{"formula": "amorphous InGaZnO4 of low density (5.24 g/cm³)", "case": "Zn atom (neighbours O at 1.92, 1.96, 2.04 and 2.21 Å; nearest metal Zn at 2.87 Å; 3.07 Å from the defect) at an O vacancy (charge +2; the missing O was bonded to 2 In and 2 Zn; nearest metals Zn at 2.3 Å, Zn at 3.1 Å, In at 3.1 Å and In at 3.2 Å)", "xc": "LAK ΔSCF on r²SCAN geometries", "remark": "not checked against measurements; a learned potential made the glass; without the cell's charged background, about 0.2 eV higher per unit of positive charge", "Zn 2p core-level shift (CLS) from the mean Zn binding energy in the pristine film [eV]": 0.04}
{"formula": "gas-phase dissociative electron attachment e⁻ + CoCp(C2H4)2 → Co(C2H4)2 + Cp⁻", "xc": "PBE0-D3(BJ)//ωB97X-D3(BJ)", "remark": "not checked against measurements; the double hybrid and the other functionals disagree", "thermochemical onset at 0 K [eV]": 0.92}
{"formula": "hydroxylated α-cristobalite SiO2(101) with 4.9 single silanols per nm²", "case": "reaction O-SiMe2(NMe2)* + H2O + H2O → O-SiMe2(OH)* + HNMe2 + H2O (co-reactant's ligand exchange; following O-H* + SiMe2(NMe2)2 → O-SiMe2(NMe2)* + HNMe2; the grafted Si is bonded to one O of the surface), 1.63 nm² cell", "xc": "transition-state theory on HSE06-D3(BJ)//r²SCAN+rVV10", "remark": "r2SCAN+rVV10 missed its lab check on barriers", "log10 of the rate constant in s⁻¹ from the adsorbed state at 100 °C": 0.8, "log10 of the rate constant in s⁻¹ from the adsorbed state at 200 °C": 3.3, "log10 of the rate constant in s⁻¹ from the adsorbed state at 300 °C": 4.9, "log10 of the rate constant in s⁻¹ from the adsorbed state at 400 °C": 6.1}
{"formula": "(111) surface of silicon with every outermost atom terminated by a single fluorine atom", "case": "etch step (*Si)2SiF2 + H2O(g) → (*Si)SiF2(OH) + *SiH (H2O breaking the Si-Si back bond; once the site has reacted with 1 F2), 1.15 nm² cell", "xc": "r²SCAN+rVV10", "remark": "an adsorbed atom starts beneath the surface", "ZPE correction to E_ads (before reaction) [eV]": 0.08}
{"formula": "arsenic–thallium neutral-atom pair in isolation", "case": "lowest electronic state found, classical scattering by the repulsive part of the potential, by centre-of-mass energy", "xc": "scalar-relativistic ωB97M-V", "remark": "not checked against measurements", "σ_m at 100 eV [Å²]": 4.92, "σ_m at 300 eV [Å²]": 3.22, "σ_m at 1000 eV [Å²]": 1.85, "σ_m at 3000 eV [Å²]": 1.02}
{"formula": "wurtzite gallium(III) nitride", "sg": "#186", "case": "Cu-on-Ga substitution, charge -1, spin 1/2, about Cs symmetry, nucleus: Ga with 4 N at 1.92 to 1.97 Å, 3.14 Å from the atom with the most spin", "xc": "HSE06", "remark": "the isotropic part lacks core polarization", "smallest-magnitude principal value of the ⁶⁹Ga hyperfine tensor [MHz]": -18.1, "intermediate-magnitude principal value of the ⁶⁹Ga hyperfine tensor [MHz]": -19.8, "⁶⁹Ga principal hyperfine coupling constant (largest in magnitude) [MHz]": -21.1}
{"formula": "isolated Ru adatom at the B-type step (triangular microfacet) on Rh(111)", "xc": "transition-state theory on PBEsol", "remark": "the same calculation in r2SCAN+rVV10 missed its lab check on barriers; the adatom is metastable, as it's lower once it enters or rearranges the surface; functionals disagree on its spin", "downhill hop rate across the step edge, per path, 25 °C [s⁻¹]": 120000, "downhill hop rate across the step edge, per path, 100 °C [s⁻¹]": 3.3e+06, "downhill hop rate across the step edge, per path, 250 °C [s⁻¹]": 1.4e+08, "downhill hop rate across the step edge, per path, 400 °C [s⁻¹]": 1.1e+09}
{"formula": "gallium(III) arsenide", "sg": "#216", "case": "Ga-site Be at the (111) ESF, charge -1, relative to its site in the bulk on the polar fault's lower-energy side", "xc": "r²SCAN (VASP)", "remark": "not checked against measurements; uncertain by about 0.005 eV from the potential step across the fault", "site energy E_site in cubic (ABC) stacking at a distance of 1.2 Å from the central plane of the fault in the anion-face direction [eV]": 0.017, "relative energy of the site with local hexagonal stacking 2.0 Å from the fault midplane on the cation-face side [eV]": 0.034, "site energy at 4.5 Å from the fault center toward the anion face (hexagonal stacking) [eV]": 0.031, "relative energy of the site with local cubic stacking 5.3 Å from the fault midplane on the cation-face side [eV]": 0.019, "relative energy of the site with local cubic stacking 8.6 Å from the fault midplane on the cation-face side [eV]": 0.003}
{"formula": "YAgSi", "sg": "#189", "case": "r2SCAN structure", "xc": "LAK", "areal ballistic conductance for transport normal to the (0001) plane [×10¹⁵ S/m²]": 0.0985, "areal ballistic conductance for transport normal to the (10-10) plane [×10¹⁵ S/m²]": 0.0512, "areal ballistic conductance for transport normal to the (11-20) plane [×10¹⁵ S/m²]": 0.0504, "areal ballistic conductance for transport normal to the (10-11) plane [×10¹⁵ S/m²]": 0.0883}
{"formula": "AlF2I(a) → AlF2(a) + I(a) on NiAl(110)-Al/Ni", "xc": "harmonic transition-state theory on optB88-vdW//rev-vdW-DF2", "remark": "the same calculation in rev-vdW-DF2 missed its lab check on barriers; a bond is so stretched that an adsorbate may be little more than its pieces", "log10 of the forward rate constant in s⁻¹ at 200 °C": 11.2, "log10 of the forward rate constant in s⁻¹ at 300 °C": 11.4, "log10 of the forward rate constant in s⁻¹ at 400 °C": 11.6}
{"formula": "gaseous SiF3I⁺", "case": "doublet, cation of: trifluoroiodosilane", "xc": "ωB97X-D3(BJ)", "Hirshfeld partial charge on silicon [e]": 0.70, "per-atom F Hirshfeld charge [e]": -0.12, "Hirshfeld partial charge on iodine [e]": 0.66, "integrated spin density on the Si atom (Hirshfeld partitioning)": 0.03, "Hirshfeld spin density on each fluorine atom": 0.00, "integrated spin density on the I atom (Hirshfeld partitioning)": 0.96}
{"formula": "otherwise H-covered 4H-SiC(0001)", "case": "reaction SiCl3CH3(g) → SiCl2CH3* + Cl* (dissociative adsorption) at two neighbouring top atoms (bare Si and bare Si), 0.98 nm² cell", "xc": "r²SCAN+rVV10", "remark": "this method missed its lab check on barriers; a spin crossing wasn't calculated", "reverse barrier [eV]": 2.47}
{"formula": "diamond-cubic Ge", "sg": "Fd-3m", "case": "Au on Ge's site, net spin 0 μB at charge +1 and 1 μB at charge 0", "xc": "HISS", "remark": "the spin is unsure; from an extrapolated curve; such barriers missed their lab check, and real ones can be far lower", "classical hole capture barrier at charge 0 from the configuration coordinate diagram [eV]": 0.02}
{"formula": "an isolated pair of neutral Mg and Ru atoms", "case": "lowest electronic state found", "xc": "scalar-relativistic r²SCAN", "gap from the lowest to the next electron configuration found with the atoms 0.8 Å apart [eV]": 0.13, "gap from the lowest to the next electron configuration found with the atoms 1.3 Å apart [eV]": 0.23, "gap from the lowest to the next electron configuration found with the atoms 1.4 Å apart [eV]": 0.70, "gap from the lowest to the next electron configuration found with the atoms 1.6 Å apart [eV]": 0.80, "gap from the lowest to the next electron configuration found with the atoms 1.8 Å apart [eV]": 0.37, "gap from the lowest to the next electron configuration found with the atoms 2 Å apart [eV]": 0.20}
{"formula": "aqueous conversion of [MoF(OH)3(H2O)2] (distorted octahedral, triplet) to [MoOF(OH)(H2O)2] (square pyramidal, singlet)", "case": "balanced by liquid water", "xc": "ωB97M-V/SMD//B3LYP-D4 with no outer waters", "remark": "not checked against measurements", "change in standard Gibbs free energy at 25 °C [kJ mol⁻¹]": 20.7}
{"formula": "CuCl adsorbate on the Al termination of θ-CuAl2(001) with an existing adlayer of 4.1 CH3 per nm²", "case": "1.46 nm² cell", "xc": "rev-vdW-DF2", "remark": "the surface itself rearranges; an adsorbed state may be short-lived; it may split as it lands", "q_ads (Bader) [e]": -1.17, "ΔΦ_ads [eV]": 0.10, "highest harmonic vibrational frequency of the adsorbate [cm-1]": 282}